| Formula | Space group | System | Theory | Remark | Result |
|---|---|---|---|---|---|
| hydrogen interstitial (H_i) in a-In-Ga-Zn-O with In:Ga:Zn = 10:1:1 | - | 177-atom model no. 4 | HSE06 (relaxed in HSE06) + transition-state theory with r2SCAN prefactors | a learned potential made the glass; the activation energy is too high, to judge by measurements | log10 of the defect's diffusivity in cm²/s (charge +1, at 100 °C) -20.5; log10 of the defect's diffusivity in cm²/s (charge +1, at 200 °C) -16.7; log10 of the defect's diffusivity in cm²/s (charge +1, at 300 °C) -14.2; log10 of the defect's diffusivity in cm²/s (charge +1, at 400 °C) -12.5 |
| zinc-blende GaAs | F-43m | Mg on Ga's site next to N on As's site, charge -1, C3v symmetry, local vibrational mode: the 3rd highest of 3 | r²SCAN | - | harmonic wavenumber 307 cm-1; harmonic wavenumber (64-site cell, one k-point) 311 cm-1; harmonic wavenumber (¹⁵N in place of ¹⁴N at the defect's N) 306 cm-1; harmonic wavenumber (²⁶Mg in place of ²⁴Mg at the defect's Mg) 301 cm-1 |
| amorphous In-Ga-O with In:Ga = 2:1 | - | In atom (with a share of the trapped electrons; neighbours O at 2.12, 2.20 and 2.26 Å; nearest metal Ga at 2.88 Å; 1.81 Å from the defect) at an O vacancy (charge 0; the missing O was bonded to 2 In and 2 Ga; nearest metals In at 1.8 Å, Ga at 1.8 Å, In at 2.1 Å, Ga at 2.3 Å and Ga at 3.7 Å) | r2SCAN ΔSCF | not checked against measurements; a learned potential made the glass | core-level In 3d binding-energy shift (relative to its element's mean in the defect-free film) -0.62 eV |
| beta-Si₃N₄ | P6₃/m, hexagonal | B–Si complex (BSi–SiN), charge +1, spin 1/2, on the N site with 3 Si at a mean 1.73 Å, about C1 symmetry, nucleus: N with 1 B at 1.51 Å and 2 Si at 1.74 to 1.75 Å, 2.78 Å from the atom with the most spin | PBEsol on HSE06 geometries | - | isotropic ¹⁴N hyperfine coupling a 23.4 MHz; axial ¹⁴N hyperfine coupling b (A∥ = a + 2b) 6.05 MHz; quadrupole coupling eQVzz/h of ¹⁴N -1.71 MHz; net spin on the atom (in its Voronoi cell) 0.123 electrons |
| pristine (1̄11) facet of m-HfO₂ | - | F atom (in C2F3O2; bonded to C; one of 3 alike) of reacted CF3COOH (split into C2F3O2 (on Hf) and H (on O)), coverage 0.76 × 10¹⁴ cm⁻² | PBEsol ΔSCF on r2SCAN+rVV10 geometries | its lab check passed, but had no case like this; other products may be lower | core-level F 1s binding energy (from the vacuum level of the adsorbate-free surface, calibrated to one measured line) 693.16 eV |
| gas-phase dissociation MgCp(OtBu) → MgCp + OtBu | - | - | PBE0-D3(BJ)//ωB97X-D3(BJ) | not checked against measurements | bond dissociation energy at 0 K 3.90 eV |
| O vacancy with 2 N in place of 2 O beside it near the interface of monoclinic HfO2(001) on amorphous SiO2 | - | distance to interface 1 = 0.2 Å, in m-HfO₂ | HSE | one site in one model; the defect moves or rebonds away from this site; includes a wider rearrangement of the stack; not checked against measurements | passivation reaction energy (negative if exothermic) exchanging atoms with N2 molecules and O2 molecules (Fermi level at mid-gap of monoclinic HfO2) 9.07 eV |
| In–P oxidation by H₂O₂(aq) in InP modeled as the In(OH)₂(H₂O)-PH₂ cluster | - | extra explicit H2O: 3, etchant: 1 mol/L, reaction type: multistep oxidation | ωB97M-V/SMD//B3LYP-D4 | this method missed its lab check; includes the metal's uptake of water; the metal may hold too few waters | electronic energy of the first intermediate relative to the separated reactants (with the bond whole and no new group other than water on the metal after the oxidant has split) -399.6 kJ/mol; electronic energy of the second transition state relative to the separated reactants (In-O forms) -382.2 kJ/mol; electronic energy of the second intermediate relative to the separated reactants (with the bond whole and a new group other than water on the metal after the oxidant has split) -399.4 kJ/mol; electronic energy of the third transition state relative to the separated reactants (In-O forms and 2 H transfers) -345.4 kJ/mol |
| heavily N-doped γ-InSe (R3m), [N] = 1.1×10²¹ cm⁻³ (6.25% of Se sites) | - | bulk layered crystal, neutral periodic doping, site neighboring 3 In on the upper (+z) half of its layer, lattice not relaxed after doping (undoped r2SCAN+rVV10), site symmetry 3m, without SOC | LAK on r2SCAN+rVV10 geometries | not checked against measurements; another form is close in energy, and other methods may prefer it; its carriers are neither clearly free nor bound; the valence band edge is ill-defined | calculated mean energy of the minority-spin impurity band in the gap (above the valence band edge) 0.28 eV; calculated bottom of the minority-spin impurity band in the gap (above the valence band edge) 0.01 eV; calculated top of the minority-spin impurity band in the gap (above the valence band edge) 0.38 eV; filling of the minority-spin impurity band in the gap 0.0 %; share on N of the minority-spin impurity band in the gap 43 %; share on N's neighbors of the minority-spin impurity band in the gap 10 % |
| rutile GeO₂ | P4₂/mnm, tetragonal | vanadium incorporated on the Ge sublattice, charge 0, spin 1/2, about D2h symmetry, nucleus: Ge with 6 O at 1.88 to 1.91 Å, 3.43 Å from the atom with the most spin, mean of 4 alike | DD-PBE0 on HSE06 geometries | the isotropic part lacks core polarization | isotropic ⁷³Ge hyperfine coupling a -5.07 MHz; axial ⁷³Ge hyperfine coupling b (A∥ = a + 2b) -0.25 MHz |
| amorphous In-Ga-O with In:Ga = 1:1 | - | O atom (bonded to 1 In and 2 Ga; 3.81 Å from the defect) at interstitial H (charge -1; as H on metal; nearest metals In at 1.7 Å, Ga at 2.7 Å, In at 2.8 Å, Ga at 2.8 Å and Ga at 3.4 Å) | r²SCAN | such values missed their lab check; a learned potential made the glass; usually not the lowest form at this charge | quadrupole coupling C_Q of ¹⁷O 5.26 MHz; field-gradient asymmetry η 0.68 |
| amorphous In-Ga-Zn-O (In:Ga:Zn = 1:2:1) | - | Zn atom (bonded to 4 O; 2.41 Å from the defect) at interstitial H (charge -1; as H on metal; nearest metals Zn at 1.7 Å, Ga at 1.9 Å, Zn at 2.4 Å, Ga at 2.5 Å and In at 3.4 Å) | HSE06 on r2SCAN geometries | such values missed their lab check; a learned potential made the glass; usually not the lowest form at this charge | quadrupole coupling C_Q of ⁶⁷Zn -17.2 MHz |